Simulation summary

Formula	Space group	Case	Functional	Computed maximum bandgap in the neighbourhood of the Fermi energy [eV]	Computed energy gap between occupied and unoccupied states [eV]
Mg2Zn3S5	Imm2	neutral S interstitial, 30-atom cell	DFT (r2SCAN)	2.828	2.828
Al₆C₃N₂	No. 166	fluorine on the nitrogen site, 1 in every 8 substituted	optB88-vdW	0.203	0.203